Computed values

At the r²SCAN level, YPdAu [I4mm] shows an E$_f$ of -0.89 eV per atom.
At the r²SCAN level, ZrAgRbSeS$_2$ [Cmcm] shows an E$_f$ of -1.30 eV per atom.
According to r²SCAN, TaSbO$_4$ [Pbcn] has an E$_f$ of -2.29 eV per atom.
At the r²SCAN level, Pt$_2$Pd$_5$Fe$_2$ [C2/m] shows an E$_f$ of -0.21 eV per atom.
At the r²SCAN level, CmZrO4 [Fd-3m] shows an E$_f$ of -3.33 eV per atom.
At the r2SCAN+rVV10 level, K4Li2CaSiAs4 [I-42m] shows an E$_f$ of -0.74 eV per atom.
According to HSE06, Al$_2$ZnCuGeSi$_2$BN$_8$ [Pc] has an E$_f$ of -0.86 eV per atom.
At the r2SCAN+rVV10 level, Bi$_2$SbSe$_4$ [C2/m] shows an E$_f$ of -0.25 eV per atom.